Simulation summary

InSn2 (I4/mmm) was studied in rMS-RPBEl (remark: doubtful: it includes the strain energy of another functional's geometry), where its ΔHf equals 0.01 eV per atom.
the Ta-V-W-Ru compound TaVWRu (P4mm) ([110] axis strained uniaxially by -3%) was studied in rVV10, where its atomic volume equals 15.6 Å³ per atom.